DFT results

* Si-N hydrolysis step in acidic wet etching of SiCN (modeled by the SiF3-NHSi(CH3)3 cluster) with aqueous H3O⁺, extra explicit waters: 3, etchant: 1 M, mechanism: associative: ωB97M-V/SMD//B3LYP-D4 (remark: this method missed its lab check; probably too high, as the hydronium must stay beside the bond; ωB97M-V's Si-N barriers are far below those from measured etch rates) contribution of the gas-phase electronic energy to Δ‡G at T = 25 °C 56.4 kJ/mol, contribution of implicit solvation to the free energy of activation at 25 °C 16.4 kJ/mol, vibrational zero-point term in the activation Gibbs energy at T = 25 °C -11.0 kJ/mol, thermal contribution to the activation enthalpy (excluding zero-point energy) at 25 °C 3.8 kJ/mol, activation entropy term −TΔS‡ at 25 °C -10.8 kJ/mol
* aqueous-phase Si-H oxidation of SiF3-H by H2O2 with NH3, microsolvated by 3 additional waters, 1 M etchant with its components preassociated, oxidation via a stepwise route: ωB97M-V/SMD//B3LYP-D4 (remark: this method missed its lab check; probably too high, as this functional overestimates saddles with a long O-O bond) contribution of the gas-phase electronic energy to Δ‡G at T = 25 °C 71.0 kJ/mol, contribution of implicit solvation to the free energy of activation at 25 °C 23.2 kJ/mol, vibrational zero-point term in the activation Gibbs energy at T = 25 °C -9.3 kJ/mol, thermal contribution to the activation enthalpy (excluding zero-point energy) at 25 °C -1.6 kJ/mol, activation entropy term −TΔS‡ at 25 °C 4.2 kJ/mol